We ran MACE-MPA-0+D3(BJ) (machine-learned potential) on barium zirconium titanium oxide (Ba2ZrTiO6) (No. 38) and found that its volume is 14.0 Å³ per atom.